A (010) slab of K3Na2I5 in Immm (10.3-Å-thick slab) was studied in DFT (r2SCAN), where its E_vac − E_CBM equals 1.4 eV. Within DFT (r2SCAN), HfZrSiGeO8 in I-4m2 is found to have a compression modulus of 226 GPa.